First-principles data

| Compound | Symmetry | System | Method | N_v*K* (n-type, n = 10¹⁸ cm⁻³, T = 300 K) | n-type power factor anisotropy at 300 K (best-axis peak over worst-axis value at the same doping) | Complexity factor N_v*K* at 300 K for hole doping of 10¹⁸ cm⁻³ | Best-to-worst-axis S²σ ratio at 300 K, at the hole concentration that maximizes the best-axis S²σ | two-signed thermoelectric power at T = 300 K [μV/K] |
|---|---|---|---|---|---|---|---|---|
| NaCu3Se2 | C2/m | temperature: 300, doping: 18 | DFT-r2SCAN | 0.90 | 4.7 | 4.1 | 18.3 | 0 |